First-principles data

formula & symmetry & theory & volume [Å³ per atom] \\
\hline
CaLa$_2$Ni$_2$ & P2/m & HSE & 27 \\
ordered Mo$_{0.75}$W$_{0.25}$N$_2$ & P$\bar{6}$m2 & HSE & 9 \\